Simulation summary

DFT-r2SCAN predicts that an interstitial carbon atom in m-HfO₂ (total magnetization (μB): 1 for q = -3, 0 for q = -4, metastable minimum for q = -4) (remark: one charge is never the lowest (negative U); the same atoms are lower as another defect; such barriers missed their lab check, and real ones can be far lower) has a classical electron capture barrier at charge -3 from the configuration coordinate diagram of 0.04 eV and a Marcus-theory energy barrier to electron capture, initial charge -3 of 0.04 eV.

DD-r2SCAN gives tin replacing silicon in β-Si₃N₄ (M_tot = 0 μ_B at q = 0, M_tot = 1 μ_B at q = -1) (remark: one charge is never the lowest (negative U); such barriers missed their lab check, and real ones can be far lower) a classical electron capture barrier at charge 0 from the configuration coordinate diagram of 0.00 eV and a Marcus-theory energy barrier to electron capture, initial charge 0 of 0.02 eV.

DD-r2SCAN gives ruthenium replacing gallium in wurtzite GaN (total magnetization (μB): 1 for q = 0, 2 for q = -1, metastable minimum for q = -1) (remark: a lower electronic state was found; the carrier changes its orbital on the way; such barriers missed their lab check, and real ones can be far lower) a classical electron capture barrier at charge 0 from the configuration coordinate diagram of 0.01 eV, a Marcus-theory energy barrier to electron capture, initial charge 0 of 0.01 eV and a hole capture barrier from Marcus theory (initial charge state -1) of 2.49 eV.

HISS gives a missing zirconium atom in ordered Hf₀.₅Zr₀.₅O₂ (Pc) (M_tot = 0 μ_B at q = 0, M_tot = 1 μ_B at q = -1) (remark: the same atoms are lower as another defect; a lower electronic state was found; one vibration describes it poorly; from an extrapolated curve; such barriers missed their lab check, and real ones can be far lower) a classical electron capture barrier at charge 0 from the configuration coordinate diagram of 0.05 eV and a Marcus-theory energy barrier to electron capture, initial charge 0 of 0.01 eV.